DFT (PBEsol) gives W_In in indium monotelluride (Fm-3m, #225) (1 of 16 replaced) a density of states within about 0.4 eV of the Fermi level of 0.416 states/eV per atom. DFT (PBEsol) predicts that Vac_Ag^{0} (next to 12 Ag) in Ag4Cu3 (R-3m, #166) (periodic cell with 28 atoms) has a density of states within about 0.4 eV of the Fermi level of 0.277 states/eV per atom.